Formula; Method; Remark; Harmonic free energy of adsorption at 10 Pa (200 °C) [eV]; Harmonic free energy of adsorption at 10 Pa (300 °C) [eV]; Harmonic free energy of adsorption at 10 Pa (400 °C) [eV]
Pt(CH2CHCH2)2* on Pt(111); RPBE//rev-vdW-DF2; the same calculation in rev-vdW-DF2 missed its lab check on binding energies; 0.26; 0.56; 0.86